Simulation summary

Compound, Case, Functional, Remark, "Mean formation energy per adsorbate (8.2 per nm², against SiH4(g) and H2(g)) [eV]"
adsorbed SiH3 layer on the Si-terminated (210) surface of TiSi (lattice constants b < c < a), slab cell with a surface area of 0.97 nm², r²SCAN+rVV10//rev-vdW-DF2, not checked against measurements, -0.44